Simulation summary

Compound & Space group & Theory & Remark & Highest zone-center phonon [cm⁻¹] \\
\hline
Rh-Pt-Sn compound RhPt₂Sn₄ & R-3m, rhombohedral & PBEsol & without LO-TO splitting & 201 \\
MoPd5 & P-62m & PET-OMAD-S (machine-learned potential) & without LO-TO splitting & 232 \\
CrPd8 & I4/mmm & PBEsol & not the ground state; without LO-TO splitting & 213 \\
BaPdO₃ (barium palladium oxide) & C2/m, monoclinic & MACE-MPA-0+D3(BJ) (machine-learned potential) & without LO-TO splitting & 540 \\
Au6Ag5Sn & C2/m & SevenNet-l3i5 (machine-learned potential) & without LO-TO splitting & 150 \\
AlPSiS & P3m1 & LDA & without LO-TO splitting & 528 \\
Sn-Hg-Bi compound Sn₂HgBi₂ & P4/mbm, tetragonal & vdW-DF-cx & without LO-TO splitting & 112 \\
Sn₂Si₃C₂Ge₃ & I-4m2, tetragonal & MACE-MPA-0 (machine-learned potential) & doubtful: it relaxed to a cell whose proportions differ from the given one's by over 8%; without LO-TO splitting & 521 \\
CdHg₄Se₃Te₂ & Imm2, orthorhombic & PBEsol & without LO-TO splitting & 169 \\
Be4CdTe5 & I-4m2 & PBEsol & without LO-TO splitting & 516 \\
Pd₂S₃ (palladium sulfide) & Pmmn, orthorhombic & rVV10 & without LO-TO splitting & 421 \\
Hf-Nb-Ag compound Hf₂NbAg & P4/mmm, tetragonal & PBEsol & without LO-TO splitting & 195 \\
Ca-Ir-Ga compound CaIrGa₃ & I4mm, tetragonal & PBEsol & without LO-TO splitting & 243 \\
Nb₃N₂ (niobium nitride) & R-3c, rhombohedral & PET-MAD-S 1.6 (machine-learned potential) & without LO-TO splitting & 591 \\
CdZn₄S₃Se₂ & I-4m2, tetragonal & Stillinger-Weber (force field) & without LO-TO splitting & 454 \\
Sc-Ti-In compound Sc₅TiIn₆ & Immm, orthorhombic & MACE-MPA-0 (machine-learned potential) & without LO-TO splitting & 199 \\
Sc-Ru-Sn compound ScRu₄Sn₆ & I-42m, tetragonal & PBEsol & without LO-TO splitting & 280 \\
Y-Sc-Cu compound Y₂ScCu₃ & P4/mmm, tetragonal & PBEsol & without LO-TO splitting & 217 \\
Al₃PAs₂ & C2, monoclinic & MACE-MPA-0 (machine-learned potential) & without LO-TO splitting & 388 \\
Rh-Zn-In compound Rh₂ZnIn₅ & P4₂/m, tetragonal & PET-OMAD-S (machine-learned potential) & without LO-TO splitting & 250 \\
Ni7Cu2 & P-62m & MACE-MPA-0 (machine-learned potential) & without LO-TO splitting & 276 \\
Sc₄CSn₂ & I4/mmm, tetragonal & PBEsol & without LO-TO splitting & 567 \\
Sr2In2Al & C2/m & MACE-MPA-0 (machine-learned potential) & without LO-TO splitting & 210 \\
Sc3Au2CuZn3 & P-62m & PET-OMat-S (machine-learned potential) & doubtful: it relaxed to a cell whose proportions differ from the given one's by over 8%; without LO-TO splitting & 224 \\